[DFT (r2SCAN)] K2F13 in P-1: electron effective mass m_n* (density of states) = 11 m_0, effective density of states in the conduction band at 300 K = 9.3e+20 cm⁻³, spacing of the two lowest conduction bands in the spin channel of the CBM = 0.54 eV, energy of the opposite-spin conduction band minimum above the CBM = 0.58 eV, effective mass of holes = 14 m_0, density-of-states mass m_d* for holes = 15 m_0
[DFT (r2SCAN)] BeLa3S7V in P63: electron effective mass m_n* (density of states) = 3.1 m_0, effective density of states in the conduction band at 300 K = 1.4e+20 cm⁻³, spacing of the two lowest conduction bands in the spin channel of the CBM = 0.35 eV, energy of the opposite-spin conduction band minimum above the CBM = 0.51 eV, effective mass of holes = 1.7 m_0, density-of-states mass m_d* for holes = 3.7 m_0
[r2SCAN+rVV10] Ag3As2FrRb2 in R-3m: electron effective mass m_n* (density of states) = 0.30 m_0, effective density of states in the conduction band at 300 K = 4.2e+18 cm⁻³, spacing of the two lowest CBs = 0.68 eV, effective mass of holes = 0.94 m_0, density-of-states mass m_d* for holes = 2.8 m_0, effective density of states in the valence band at 300 K = 1.2e+20 cm⁻³
[r2SCAN+rVV10] CsRbSSe2Ti in C2/m: electron effective mass m_n* (density of states) = 6.7 m_0, effective density of states in the conduction band at 300 K = 4.3e+20 cm⁻³, spacing of the two lowest CBs = 0.75 eV, effective mass of holes = 5.6 m_0, density-of-states mass m_d* for holes = 8.2 m_0, effective density of states in the valence band at 300 K = 5.9e+20 cm⁻³
[DFT (r2SCAN)] CsF6KTe in P3: electron effective mass m_n* (density of states) = 2.9 m_0, effective density of states in the conduction band at 300 K = 1.2e+20 cm⁻³, spacing of the two lowest CBs = 0.29 eV, effective mass of holes = 17 m_0, density-of-states mass m_d* for holes = 12 m_0, effective density of states in the valence band at 300 K = 1.1e+21 cm⁻³
[r2SCAN+rVV10] BiF8Ir in P21/m: electron effective mass m_n* (density of states) = 27 m_0, effective density of states in the conduction band at 300 K = 3.4e+21 cm⁻³, spacing of the two lowest conduction bands in the spin channel of the CBM = 0.04 eV, effective mass of holes = 14 m_0, density-of-states mass m_d* for holes = 14 m_0, effective density of states in the valence band at 300 K = 1.3e+21 cm⁻³
[r2SCAN+rVV10] AgB2O6P in C2/c: electron effective mass m_n* (density of states) = 0.93 m_0, effective density of states in the conduction band at 300 K = 2.2e+19 cm⁻³, spacing of the two lowest CBs = 3.49 eV, effective mass of holes = 5.4 m_0, density-of-states mass m_d* for holes = 5.7 m_0, effective density of states in the valence band at 300 K = 3.4e+20 cm⁻³
[DFT (r2SCAN)] RbRu(HF2)F4 in P1: electron effective mass m_n* (density of states) = 34 m_0, effective density of states in the conduction band at 300 K = 4.9e+21 cm⁻³, spacing of the two lowest conduction bands in the spin channel of the CBM = 0.34 eV, effective mass of holes = 46 m_0, density-of-states mass m_d* for holes = 22 m_0, effective density of states in the valence band at 300 K = 2.6e+21 cm⁻³